DFT results

## Pb(NH3)2Cl2 (space group C2/m)
r2SCAN+rVV10 results
valence-band hole effective mass at an angle of 2° to the reciprocal axis c*: 1.1 m₀
b-axis hole mass m_h,b: 2.5 m₀
m_h at 2° to [100]: 6.0 m₀